| Formula | Symmetry | Method | Nearest neighbours (Cu–Au) [Å] | Nearest neighbours (Ca–Au) [Å] |
|---|---|---|---|---|
| Au6Ca2Cu | P-3m1 | r2SCAN | 2.58 | 3.08 |